Simulation summary

HSE06 + transition-state theory with r2SCAN prefactors run on V_O-2H complex in a-InGaZnO with In:Ga:Zn = 2:1:2, averaged over sites (remark: a learned potential made the glass; not checked against measurements) finished: log10 of the lowest-barrier hop's rate per second (charge 0, H moves among the metals, at 100 °C) = 5.4, log10 of the lowest-barrier hop's rate per second (charge 0, H moves among the metals, at 250 °C) = 7.6, log10 of the lowest-barrier hop's rate per second (charge 0, H moves among the metals, at 400 °C) = 8.8